DFT results

Ag₈Cr (space group I4/mmm, #139), neutral silver-site vacancy (next to 11 Ag and 1 Cr), 27-atom cell; PBEsol; N(E) within ~0.4 eV of EF 0.328 states/eV per atom; net spin magnetic moment per cell 13.31 μ_B; maximum local spin moment 3.914 μ_B
Hf₃Mo₂Pd(010) surface (space group Cmmm, #65), 20.6 Å film; HISS; N(E) within ~0.2 eV of EF 0.676 states/eV per atom
Cl₂CsCu₂I(100) surface (space group P2₁/m, #11), 21.2 Å film; HSE06; calculated band gap 3.48 eV
AgHfPt₆ (space group P4/mmm, #123), neutral platinum-site vacancy (next to 4 Ag and 8 Pt), 32-atom cell; HSE06; N(E) within ~0.4 eV of EF 0.623 states/eV per atom
A15 chromium, lithium substitutional (14-fold site), 1 in 32; r²SCAN+rVV10; N(E) within ~0.4 eV of EF 0.724 states/eV per atom
δ-GaSe (space group P63mc); r²SCAN+D3(BJ); ΔHf -0.68 eV per atom; vs observed: GaSe (phase not stated): formation enthalpy = -161.2 kJ/mol, or -0.8354 eV/atom
Ag₇Al₃ (space group P-1, #2), lead substitutional on aluminum (next to 12 Ag), 1 in 9; r²SCAN+SOC (remark: doubtful: it includes the strain energy of another functional's geometry); substitution energy 0.83 eV
gallium arsenide, indium substitutional on gallium, 1 in 27; r²SCAN+D3(BJ); calculated widest DOS gap near the Fermi level EF 1.004 eV; calculated energy of the lowest unoccupied state relative to the highest occupied state 1.004 eV; vs observed: undoped GaAs (sphalerite, F-43m): band gap = 1.43 eV (at Γ)
Co3Se4O10Cl2 (space group C2/m), Ga substituting for Co (site 1 of 2), 1 in 6; PBEsol+DMFT; largest local d moment surviving at long times in the paramagnet 2.887 μ_B; instantaneous d-shell moment (maximum over sites) 2.909 μ_B
CdZn4S4Se (space group I-4m2), Br substituting for Se, 1 in 5; optPBE-vdW; calculated widest DOS gap near the Fermi level EF 1.589 eV; calculated energy of the lowest unoccupied state relative to the highest occupied state 0.000 eV
InSb3STe5 (space group Cm); rVV10 (remark: without LO-TO splitting); top zone-centre optical mode 176 cm^-1
AsCuGa₂Te₂(100) surface (space group I-4m2, #119), 8.3 Å film; r²SCAN; surface energy per unit area 0.50 J/m²
Al₂GaY (space group P4/mmm, #123); r²SCAN; volume per atom 19.0 Å3/atom
Mn₂Ni₂Pd₂Pt (space group Amm2, #38); r²SCAN (remark: not the ground state); N(E) within ~0.4 eV of EF 0.701 states/eV per atom; near-EF spin polarization -47.70 %; maximum local spin moment 4.214 μ_B; alloy formation enthalpy from the I4mm parent compounds Pd₂Pt₃Ni₂ and Pd₂Mn₃Ni₂ -177.3 meV atom⁻¹
Ag₂Mg₁₃ (space group P-1, #2), cadmium substitutional on silver, 1 in 6; PET-OMat-S (machine-learned potential); substitution energy 0.21 eV
Cs₂Ge₃Te₅(010) surface (space group C2/m, #12), 8.7 Å film; r²SCAN+rVV10; surface energy per unit area 0.29 J/m²